Calculated properties

Y_Ru substitutional defect in amorphous Ru70Ta30, average over sites by r2SCAN meta-GGA (remark: not checked against measurements; a learned potential made the glass; only 1 site gave a value; sites were chosen for an easy hop of the host's atom) => barrier to hop into a neighbouring Ru vacancy 0.48 eV
Bi on Ru's site in amorphous Ru50Ta50, mean over sites by PBEsol on r²SCAN geometries (remark: not checked against measurements; a learned potential made the glass; only 1 site gave a value; sites were chosen for an easy hop of the host's atom) => barrier to hop into a neighbouring Ru vacancy 0.49 eV
Mg on Ru's site in amorphous Ru72B28, mean over sites by RPBE on r²SCAN geometries (remark: not checked against measurements; a learned potential made the glass; only 1 site gave a value; sites were chosen for an easy hop of the host's atom) => barrier to hop into a neighbouring Ru vacancy 0.27 eV